r2SCAN meta-GGA predicts that CsPd6Te2 (space group P4/mmm) has a net moment of 0.0 μB/atom. r2SCAN meta-GGA gives Ba₃InIrO₃ (space group P4/nmm) a density of 7.47 g/cm³, an energy above competing phases of 149 meV/atom, a cohesive energy of 4.98 eV/atom and a states at Fermi level of 0.28 per eV per atom.